polar orthorhombic (Pca21) ZrO2 with Ti on 6.25% of the cation sites ((111) film, -1% biaxial strain, Zr30Ti2O64 SQS cell, homogeneous polarization switching via the tetragonal phase) was studied in DFT (LDA) (remark: not checked against measurements), where its polarization switching barrier equals 38.3 meV per formula unit, its energy difference between the reversed and initial states at fixed dopant positions equals 0.6 meV per formula unit and its Ps along c (ΔP/2) equals 59.3 μC/cm2.

wurtzite GaN with Zn on 25% of the cation sites and Zr on 25% of the cation sites (stress-free, one quasi-random Ga24Zn12Zr12N48 cell, lowest unconstrained path found for polarization reversal in 48 formula units) was studied in r2SCAN+rVV10 (remark: not checked against measurements), where its polarization switching barrier equals 71.4 meV per formula unit.

Within HSE06 on r2SCAN+rVV10 geometries, scandium-doped ZrO2 in the polar Pca2_1 phase, Sc on 6.25% of cation sites with compensating V_O on 1.56% of O sites (uniform switching with polar-spacer interchange, (001) film, ε_biax = -2%, one quasirandom Zr30Sc2O63 cell) (remark: not checked against measurements) is found to have a polarization switching barrier of 36.6 meV per formula unit.

polar orthorhombic (Pca21) HfO2 with Ba on 3.12% of the cation sites and compensating vacancies on 1.56% of the O sites ((001) film at +2% biaxial strain, one quasi-random Hf31BaO63 cell, lowest unconstrained path found for polarization reversal in 32 formula units) was studied in DFT-PBEsol (remark: not checked against measurements; the path passes a structure below both polar states; its saddle is one of uniform reversal), where its polarization switching barrier equals 19.7 meV per formula unit.

Within DFT (LDA), polar orthorhombic (Pca21) Hf0.5Zr0.5O2 with La on 12.5% of the cation sites and compensating vacancies on 3.12% of the O sites (stress-free, one quasi-random Hf14Zr14La4O62 cell, uniform polarization reversal with oxygen crossing the cation planes, through Pbcm) (remark: not checked against measurements; includes an atom's hop to another site) is found to have a polarization switching barrier of 172.9 meV per formula unit, an energy difference between the reversed and initial states at fixed dopant positions of 52.6 meV per formula unit and a Ps along c (ΔP/2) of 74.8 μC/cm2.

Within DFT-PBEsol, nickel-doped HfO2 in the polar Pca2_1 phase, Ni on 6.25% of cation sites with compensating V_O on 3.12% of O sites (fully relaxed, one Hf30Ni2O62 SQS, uniform switching through the tetragonal P4_2/nmc structure) (remark: not checked against measurements; the tetragonal structure is distorted) is found to have a polarization switching barrier of 59.4 meV per formula unit, an energy difference between the reversed and initial states at fixed dopant positions of 6.7 meV per formula unit and a Ps along c (ΔP/2) of 46.4 μC/cm2.

Within DFT (LDA), wurtzite AlN with Zn on 12.5% of the cation sites and Zr on 12.5% of the cation sites (stress-free, one quasi-random Al36Zn6Zr6N48 cell, lowest unconstrained path found for polarization reversal in 48 formula units) (remark: not checked against measurements) is found to have a polarization switching barrier of 72.5 meV per formula unit.

polar orthorhombic (Pca21) HfO2 with Al on 6.25% of the cation sites and compensating vacancies on 1.56% of the O sites ((001) film at -1% biaxial strain, one quasi-random Hf30Al2O63 cell, uniform polarization reversal with oxygen crossing the cation planes, through Pbcm) was studied in DFT-r2SCAN (remark: not checked against measurements), where its polarization switching barrier equals 162.0 meV per formula unit, its energy difference between the reversed and initial states at fixed dopant positions equals 14.2 meV per formula unit and its Ps along c (ΔP/2) equals 72.5 μC/cm2.

wurtzite Al0.67Sc0.33N with 4.17% Be on the cation sublattice and 4.17% O on the anion sublattice (zero stress, single Al30Sc16Be2N46O2 SQS, lowest-energy unconstrained switching path found, 48 f.u. reversed) was studied in HSE06 on r2SCAN+rVV10 geometries (remark: not checked against measurements), where its polarization switching barrier equals 53.1 meV per formula unit.

polar orthorhombic (Pca21) ZrO2 with Y on 12.5% of the cation sites and compensating vacancies on 3.12% of the O sites, with the dopants filling adjacent cation planes in turn, normal to the polar phase's a axis (stress-free, Zr28Y4O62 cell, lowest unconstrained path found for polarization reversal in 32 formula units) was studied in DFT-r2SCAN (remark: not checked against measurements; the polar phase is strongly distorted), where its polarization switching barrier equals 8.0 meV per formula unit.

polar orthorhombic (Pca21) HfO2 with Al on 12.5% of the cation sites and compensating vacancies on 3.12% of the O sites (stress-free, one quasi-random Hf28Al4O62 cell, lowest unconstrained path found for polarization reversal in 32 formula units) was studied in DFT-PBEsol (remark: not checked against measurements; a more distorted form of the stress-free polar phase is lower), where its polarization switching barrier equals 69.2 meV per formula unit.

Within HSE06 on r2SCAN+rVV10 geometries, Sc-doped wurtzite GaN with Sc on 8.33% of cation sites ((0001) film, +2% biaxial strain, one Ga44Sc4N48 SQS, lowest-barrier unconstrained switching path found, 48 f.u.) (remark: not checked against measurements) is found to have a polarization switching barrier of 95.1 meV per formula unit.

Within r2SCAN+rVV10, Pca2_1 HfO2:(Al,Si) with 6.25% Al and 3.12% Si on the cation sublattice and 1.56% charge-compensating V_O on the O sublattice (no applied stress, Hf29Al2SiO63 quasirandom supercell (one configuration), homogeneous reversal via polar-spacer layer interchange) (remark: not checked against measurements; the saddle didn't fully converge; the band's highest image may be no saddle) is found to have a polarization switching barrier of 50.5 meV per formula unit.

Within HSE06 on r2SCAN+rVV10 geometries, polar orthorhombic (Pca21) ZrO2 with Si on 6.25% of the cation sites ((001) film, -2% biaxial strain, Zr30Si2O64 SQS cell, homogeneous polarization switching via the tetragonal phase) (remark: not checked against measurements; the path passes a structure below both polar states) is found to have a polarization switching barrier of 28.3 meV per formula unit.

wurtzite Al0.67Sc0.33N with 2.08% Ti on the cation sublattice and 2.08% C on the anion sublattice (zero stress, single Al31Sc16TiCN47 SQS, lowest-energy unconstrained switching path found, 48 f.u. reversed) was studied in DFT-PBEsol (remark: not checked against measurements), where its polarization switching barrier equals 56.6 meV per formula unit.

Within DFT-PBEsol, HfO2 (polar orthorhombic, No. 29) doped with In and Ta on 6.25% and 6.25% of the cation sites respectively (σ = 0, Hf28In2Ta2O64 SQS (one configuration), homogeneous P reversal through Pbcm, O anions traversing the metal planes) (remark: not checked against measurements) is found to have a polarization switching barrier of 163.2 meV per formula unit, an energy difference between the reversed and initial states at fixed dopant positions of 0.8 meV per formula unit and a Ps along c (ΔP/2) of 68.1 μC/cm2.

Within r2SCAN+rVV10, polar orthorhombic (Pca21) ZrO2 with Ce on 9.38% of the cation sites (stress-free, one quasi-random Zr29Ce3O64 cell, uniform polarization reversal with oxygen crossing the cation planes, through Pbcm) (remark: not checked against measurements) is found to have a polarization switching barrier of 129.2 meV per formula unit, an energy difference between the reversed and initial states at fixed dopant positions of -0.2 meV per formula unit and a Ps along c (ΔP/2) of 69.7 μC/cm2.

ZrO2 (polar orthorhombic, Pca2_1) with Ce on 6.25% of cation sites, dopants filling adjacent cation planes in turn, the planes perpendicular to the orthorhombic c axis of the polar phase (unstressed, Zr30Ce2O64 simulation cell, uniform polarization switching through a tetragonal intermediate structure) was studied in DFT-r2SCAN (remark: not checked against measurements), where its polarization switching barrier equals 28.8 meV per formula unit, its energy difference between the reversed and initial states at fixed dopant positions equals 0.0 meV per formula unit and its Ps along c (ΔP/2) equals 48.6 μC/cm2.

lanthanum-doped Hf0.5Zr0.5O2 in the polar Pca2_1 phase, La on 6.25% of cation sites with compensating V_O on 1.56% of O sites (ε = -1% (biaxial), (111) film, Hf15Zr15La2O63 SQS supercell, uniform P reversal, oxygen moving across the cation planes via a Pbcm structure) was studied in DFT-r2SCAN (remark: not checked against measurements), where its polarization switching barrier equals 142.9 meV per formula unit, its energy difference between the reversed and initial states at fixed dopant positions equals 9.2 meV per formula unit and its Ps along c (ΔP/2) equals 65.6 μC/cm2.

wurtzite AlN with Sc on 33.3% of the cation sites (stress-free, one quasi-random Al32Sc16N48 cell, lowest unconstrained path found for polarization reversal in 48 formula units) was studied in r2SCAN+rVV10 (remark: not checked against measurements), where its polarization switching barrier equals 60.0 meV per formula unit.

Within r2SCAN+rVV10, hexagonal wurtzite AlN having Zn on 6.25% of its cation sites and compensating vacancies on 2.08% of its N sites (stress-free, single Al45Zn3N47 special quasirandom structure, collective polarization reversal through the hexagonal-BN-like intermediate) (remark: not checked against measurements) is found to have a polarization switching barrier of 194.0 meV per formula unit and an energy difference between the reversed and initial states at fixed dopant positions of 2.5 meV per formula unit.

ZrO2 (polar orthorhombic, No. 29) doped with Gd and Nb on 12.5% and 12.5% of the cation sites respectively (zero stress, single Zr24Gd4Nb4O64 SQS, lowest-energy unconstrained switching path found, 32 f.u. reversed) was studied in DFT-r2SCAN (remark: not checked against measurements; the saddle is unconfirmed), where its polarization switching barrier equals 4.1 meV per formula unit.

gadolinium-doped ZrO2 in the polar Pca2_1 phase, Gd on 6.25% of cation sites with compensating V_O on 1.56% of O sites ((111) film, -1% biaxial strain, Zr30Gd2O63 SQS cell, homogeneous polarization switching via the tetragonal phase) was studied in DFT (LDA) (remark: not checked against measurements), where its polarization switching barrier equals 30.0 meV per formula unit, its energy difference between the reversed and initial states at fixed dopant positions equals 18.3 meV per formula unit and its Ps along c (ΔP/2) equals 46.7 μC/cm2.

Within r2SCAN+rVV10, yttrium-doped Hf0.5Zr0.5O2 in the polar Pca2_1 phase, Y on 6.25% of cation sites with compensating V_O on 1.56% of O sites ((001) film, -3% biaxial strain, one Hf15Zr15Y2O63 SQS, lowest-barrier unconstrained switching path found, 32 f.u.) (remark: not checked against measurements; the path passes a structure below both polar states) is found to have a polarization switching barrier of 25.5 meV per formula unit.

Within DFT (LDA), polar orthorhombic (Pca21) ZrO2 with Y on 6.25% of the cation sites and compensating vacancies on 1.56% of the O sites ((001) film at 0% biaxial strain, one quasi-random Zr30Y2O63 cell, uniform polarization reversal through the tetragonal structure) (remark: not checked against measurements) is found to have a polarization switching barrier of 27.8 meV per formula unit, an energy difference between the reversed and initial states at fixed dopant positions of 13.0 meV per formula unit and a Ps along c (ΔP/2) of 50.2 μC/cm2.

Within DFT-PBEsol, polar orthorhombic (Pca21) Hf0.5Zr0.5O2 with La on 3.12% of the cation sites, Al on 3.12% of the cation sites and compensating vacancies on 1.56% of the O sites (stress-free, one quasi-random Hf15Zr15LaAlO63 cell, uniform polarization reversal with oxygen crossing the cation planes, through Pbcm) (remark: not checked against measurements) is found to have a polarization switching barrier of 140.6 meV per formula unit, an energy difference between the reversed and initial states at fixed dopant positions of 2.3 meV per formula unit and a Ps along c (ΔP/2) of 67.6 μC/cm2.

In-doped wurtzite AlN with In on 8.33% of cation sites ((0001) thin film, in-plane biaxial strain 0%, one Al44In4N48 quasirandom supercell, homogeneous ferroelectric switching along the path through the planar h-BN-like configuration) was studied in DFT (LDA) (remark: not checked against measurements), where its polarization switching barrier equals 449.1 meV per formula unit, its energy difference between the reversed and initial states at fixed dopant positions equals 0.0 meV per formula unit and its Ps along c (ΔP/2) equals 133.9 μC/cm2.

Within DFT-r2SCAN, polar orthorhombic (Pca21) ZrO2 with Te on 6.25% of the cation sites (stress-free, one quasi-random Zr30Te2O64 cell, lowest unconstrained path found for polarization reversal in 32 formula units) (remark: not checked against measurements) is found to have a polarization switching barrier of 52.4 meV per formula unit.

FE-phase ZrO2 (Pca21) with [La] = 6.25% of cation sites, compensating [V_O] = 1.56% of O sites and the dopants filling consecutive cation c-planes one by one (stress-free Zr30La2O63 supercell, uniform polarization switching through the Pbcm phase, oxygen passing through the cation planes) was studied in DFT (LDA) (remark: not checked against measurements), where its polarization switching barrier equals 112.7 meV per formula unit, its energy difference between the reversed and initial states at fixed dopant positions equals -1.0 meV per formula unit and its Ps along c (ΔP/2) equals 61.6 μC/cm2.

Within HSE06 on r2SCAN+rVV10 geometries, wurtzite AlN with Gd on 33.3% of the cation sites ((0001) film at +2% biaxial strain, one quasi-random Al32Gd16N48 cell, lowest unconstrained path found for polarization reversal in 48 formula units) (remark: not checked against measurements) is found to have a polarization switching barrier of 23.0 meV per formula unit.

Within HSE06 on r2SCAN+rVV10 geometries, wurtzite-type Al0.75Sc0.25N with charge-balanced vacancy concentrations of 4.17% on the cation sublattice and 4.17% on the N sublattice (stress-free, single Al34Sc12N46 special quasirandom structure, collective polarization reversal through the hexagonal-BN-like intermediate) (remark: not checked against measurements) is found to have a polarization switching barrier of 74.7 meV per formula unit.

Within r2SCAN+rVV10, polar orthorhombic (Pca21) ZrO2 with La on 6.25% of the cation sites, Al on 6.25% of the cation sites and compensating vacancies on 3.12% of the O sites (stress-free, one quasi-random Zr28La2Al2O62 cell, uniform polarization reversal with the polar and spacer layers swapping roles) (remark: not checked against measurements; the polar phase is strongly distorted; includes an atom's hop to another site) is found to have a polarization switching barrier of 28.8 meV per formula unit, an energy difference between the reversed and initial states at fixed dopant positions of 22.3 meV per formula unit and a Ps along c (ΔP/2) of 41.8 μC/cm2.